Computed values

ScMnRuSi2 (space group I-4m2), (100) surface, 3.9 Å film | DFT-HSE06 (remark: doubtful: it includes the strain energy of another functional's geometry) | surface energy σ 1.79 J/m²
SnHgCu2S4 (space group I-42m), cobalt substituting for mercury, 1 of 4 replaced | TM | total spin moment ms of the cell 2.972 Bohr magnetons | highest spin moment of any atom 2.244 Bohr magnetons
LaAcS4 (space group Cm), (010) facet, 7.7 Å thick layer | v2-sregTM | ionization potential (IP) 4.45 eV
Al4Ga3BN8 (space group Cm), lead substituting for gallium (site 2 of 2), 1 of 12 replaced | DFT-HSE06 | lattice parameter a 9.969 Å | b lattice parameter 6.170 Å | c lattice constant 7.289 Å | ⟨dNN⟩ (dopant site, 4-fold coordination) 2.202 Å | volume change per atom 1.802 %
Pb2Rh3S2 (space group R-3m), indium substituting for lead (6-fold site), 1 of 8 replaced | SCAN (remark: doubtful: the average over energy may be far from the value at the Fermi level itself, and can even change the other way) | D(E) averaged from about 0.4 eV below to about 0.4 eV above EF 0.436 states/eV per atom
InBaP (space group P4/nmm) | HSEsol+SOC | theoretical bandgap 0.00 eV
CuCN2 (space group Cmcm) | DFT-r2SCAN | D(E) averaged from about 0.4 eV below to about 0.4 eV above EF 0.283 states/eV per atom
InTi4SiC2 (space group P-6m2), (11-20) facet, 4.6 Å thick layer | vdW-DF2 (remark: doubtful: it includes the strain energy of another functional's geometry) | surface energy σ 1.86 J/m²
W4Se7S (space group Cm) | r2SCAN+D3(BJ) | mass density 9.032 g/cm³ | ⟨dNN⟩ 2.498 Å | lattice parameter a 26.63 Å | b lattice parameter 3.283 Å | c lattice constant 5.684 Å | interaxial angle β in the conventional cell 102.3 deg
In5Cl3I2 (space group C2/m), (100) facet, 19.0 Å thick layer | SCAN+rVV10 | electron affinity 3.44 eV
Hf3Si2 (space group P4/mbm), (100) facet, 10.5 Å thick layer | DFT-r2SCAN | surface energy σ 2.49 J/m²
Ti6GaSi (space group P-6m2), As substituting for Si, 1 in 6 | optB88-vdW | D(E) averaged from about 0.4 eV below to about 0.4 eV above EF 1.044 states/eV per atom
GaPtSc (space group P-6m2) | vdW-DF2 | D(E) averaged from about 0.4 eV below to about 0.4 eV above EF 0.625 states/eV per atom
Al3Ag2Cu2 (space group P1) | rev-vdW-DF2 (remark: doubtful: it includes the strain energy of another functional's geometry) | alloy formation enthalpy from the R3 parent compounds Ag4Al3 and Cu4Al3 23.05 meV atom⁻¹
KBPO4F (space group Cc), neutral F vacancy, 48-atom cell | r2SCAN+D4 | total spin moment ms of the cell 1 Bohr magnetons | highest spin moment of any atom 0.189 Bohr magnetons
Al4Ag2La3, (001)-oriented film, ~8 Å thick, indexed on the ordered crystal's axes, outermost Al replaced by In | HSE12s | theoretical bandgap 0.00 eV